PBEsol run on ScBiSe2Te, sheet (remark: doubtful) finished: electron affinity = 4.8 eV
HSE06@PBE run on InSbTe3, isolated sheet (remark: doubtful) finished: electron affinity = 4.3 eV
AM05 run on LiAlI4 (lithium aluminum iodide), isolated sheet, on the lattice of LiFeI4 finished: electron affinity = 4.0 eV
AM05 run on B2PN, isolated sheet, +1.5% biaxial strain in its plane finished: electron affinity = 3.3 eV
PBE run on CrFeBr6 (chromium iron bromide), isolated sheet, +1.6% biaxial strain in its plane (remark: not the ground state) finished: electron affinity = 6.1 eV
LDA run on CrGaBr6 (chromium gallium bromide), isolated sheet finished: electron affinity = 5.1 eV
PBE run on PbO (lead oxide), isolated sheet, +1.5% biaxial strain in its plane finished: electron affinity = 2.1 eV
r2SCAN run on Sn2BiNbO6 (tin bismuth niobium oxide), isolated sheet, +0.8% biaxial strain in its plane finished: electron affinity = 2.8 eV